Compound	System	Method	Remark	Shortest O-Hf bond length between adsorbate and surface [angstrom]	Shortest hydrogen bond (O-H···O), adsorbate H to acceptor [angstrom]	Largest Δr(O–H) upon adsorption [angstrom]	Largest Δr(C–O) upon adsorption [angstrom]
iPrOH adsorbed on aminated monoclinic HfO2(001), with 3.8 bridging NH2 and 3.8 bridging OH per nm²	molecular adsorption, coverage 0.95 nm⁻²	r²SCAN+rVV10	the surface is metastable, as it has a lower form	2.38	1.82	0.028	0.011